Calculations on CdAlGaSe3Te in P1 (+3% biaxial strain in the (100) plane) with r2SCAN+SOC yield a strain energy of 10.34 meV atom⁻¹ and a mean in-plane stress σ∥ (positive = tensile) of 1.916 GPa.
Calculations on rhombohedral AlGa3O8Zn2 in R-3m (+1.5% (0001) biaxial strain) with SevenNet-l3i5 (machine-learned potential) yield a strain energy of 5.115 meV atom⁻¹ and a mean in-plane stress σ∥ (positive = tensile) of 5.078 GPa.
With LAK, we obtain for rock-salt CdO (-0.8% (001) biaxial strain) a strain energy of 1.371 meV atom⁻¹ and a mean in-plane stress σ∥ (positive = tensile) of -1.742 GPa.
With PET-OMat-S (machine-learned potential), we obtain for cubic CdTe (+4.5% [001]/[110] shear strain) a strain energy of 4.234 meV atom⁻¹ and a shear component of the stress tensor of 0.849 GPa.
Calculations on orthorhombic CdMg3O4 in Pmmm (+0.75% [100] uniaxial strain) with r2SCAN+D3(BJ) yield a strain energy of 0.480 meV atom⁻¹ and a σ (uniaxial, tension positive) of 1.984 GPa.
With r2SCAN meta-GGA, we obtain for 3R delafossite CuO2Y (+4.5% [11-20]/[1-100] shear strain) a strain energy of 5.974 meV atom⁻¹ and a shear component of the stress tensor of 2.773 GPa.
With PET-OMAD-S (machine-learned potential), we obtain for orthorhombic Br2Cl2Cs2Pt in Pmm2 (-1% (001) biaxial strain) a strain energy of 0.544 meV atom⁻¹ and a mean in-plane stress σ∥ (positive = tensile) of -0.233 GPa.
With PET-OMAD-S (machine-learned potential), we obtain for orthorhombic In2La3 in Immm (-2.4% (010) biaxial strain) a strain energy of 7.738 meV atom⁻¹ and a mean in-plane stress σ∥ (positive = tensile) of -1.720 GPa.